First-principles data

## intermetallic Sc3Zn4Sn2 [No. 189]
MS2 results
DOS within ~0.4 eV of E_F: 0.434 states/eV per atom

## AlZnCo2Ir2Ti2 [No. 115], point defect Zn_Al⁰, 32 atoms/cell
BEEF-vdW results
DOS within ~0.4 eV of E_F: 0.418 states/eV per atom
near-E_F spin polarization: 45.79 %
total spin magnetic moment of the cell: 3.146 Bohr magnetons
maximum atom-resolved spin moment: 0.566 Bohr magnetons